[r²SCAN] MnSr2O2Cl2 in I4/mmm: cell volume per atom = 18.6 A^3/atom
[MACE-MPA-0 (machine-learned potential)] Mo-Pt-Ni compound MoPt2Ni in P4/mmm: cell volume per atom = 14.6 A^3/atom
[HSE] HgCd3STe3 in Amm2: cell volume per atom = 32.8 A^3/atom
[r²SCAN] Rb2PdF5 (rubidium palladium fluoride) in P4/mmm, at a pressure of 2.5 GPa: cell volume per atom = 17.6 A^3/atom
[PET-MAD-S 1.6 (machine-learned potential)] ordered Si1.5Ge0.5C in I-4m2: cell volume per atom = 13.1 A^3/atom
[SCAN+rVV10] RbTlS (rubidium thallium sulfide) in P3m1: cell volume per atom = 33.2 A^3/atom
[SOGGA] In4CN2O in I-42m: cell volume per atom = 15.8 A^3/atom
[PET-OMAD-S (machine-learned potential)] GaPTe2Se2 in P1 (remark: doubtful: it relaxed to a cell whose proportions differ from the given one's by over 8%): cell volume per atom = 27.7 A^3/atom
[LDA] V-Cu compound V3Cu in Cmmm, at a pressure of 5 GPa: cell volume per atom = 11.9 A^3/atom
[vdW-DF-cx] Hf-Ni compound Hf5Ni3 in P4/mmm: cell volume per atom = 17.0 A^3/atom
[HISS] MgHgZnSe3 (magnesium mercury zinc selenide) in Cm: cell volume per atom = 25.8 A^3/atom
[HISS+SOC] HgBa2SOBr2 in Cm: cell volume per atom = 31.1 A^3/atom